SrCa$_2$Zr$_2$O$_7$ in Cmc2$_1$, #36, compare: mixture by DFT (PBE) => PBE-optimized volume 14.17 A^3/atom, formation energy (DFT-PBE) -3.221 eV/atom
TiPt$_2$Be in P6$_3$/mmc, #194 by DFT (r2SCAN) => calculated E$_g$ 0.00 eV